[HSE06] diamond cubic silicon (Fd-3m, No. 227), C_i (remark: shallow levels aren't counted): highest thermodynamically stable charge state = 1 e, lowest stable net charge = -1 e
[r2SCAN with HSE06 band edges] monoclinic SrGa2O4 (strontium gallate) (P21, No. 4), V_Ga, lattice site 2a (0.29 0.33 0.81), growth environment most favourable for its incorporation: defect formation energy of the +3 charge state for E_F at the valence band edge = 1.70 eV, defect formation energy of the +2 charge state for E_F at the valence band edge = 2.11 eV, defect formation energy of the +1 charge state for E_F at the valence band edge = 3.49 eV, defect formation energy of the 0 charge state for E_F at the valence band edge = 5.25 eV, defect formation energy of the -1 charge state for E_F at the valence band edge = 7.07 eV, defect formation energy of the -2 charge state for E_F at the valence band edge = 10.08 eV
[r²SCAN] Ca3La2Si4 (P21/c), (010) surface, ending in CaLa over Si, from the bulk band edges: electron affinity = 2.25 eV
[r²SCAN] monoclinic SrLa2RhO6(10-1) surface (P21/c, No. 14), top layer O, then O, O and La, from the bulk band edges: ionization potential = 3.80 eV